{"compound": "SnCuO2", "space_group": "P4mm", "system": "two-dimensional crystal, 1 monolayer", "method": "LDA", "cleavage energy [J/m2]": 0.26}
{"compound": "ordered GeS0.5Se0.5", "space_group": "Pmc2_1", "method": "LDA", "remark": "doubtful: it includes the strain energy of another functional's geometry", "formation energy [eV/atom]": -0.28}